Computed values

monoclinic HI3 in P2_1/m
functional: PBEsol+D3(BJ)
calculated band gap: 0.74 eV

tetragonal Na3GaI4 in I4/mmm, uniaxially strained by -3% along [110]
functional: MS2
calculated band gap: 2.19 eV

SrSn2Se3 in Immm, +2.4% uniaxial strain along [010]
functional: hybrid DFT (HSE06)
calculated band gap: 1.00 eV

cubic Ag3P in Pm-3m
functional: WC
calculated band gap: 1.13 eV

triclinic C10H9BrN2O in P-1
functional: CAM-B3LYP
calculated band gap: 6.91 eV

tetragonal CsK2InBr4 in I4/mmm
functional: r²SCAN-L
calculated band gap: 2.81 eV

hexagonal Fe6AlGe2 in P-62m
functional: hybrid DFT (HSE06)
remark: doubtful: it relaxed to a cell whose proportions differ from the given one's by over 8%
calculated band gap: 0.00 eV

hexagonal La2O3 in P-3m1, +4.5% shear deformation between [1-100] and [0001]
functional: TASK
calculated band gap: 5.16 eV
experiment: unstrained La2O3 (P-3m1): band gap = 6.0 eV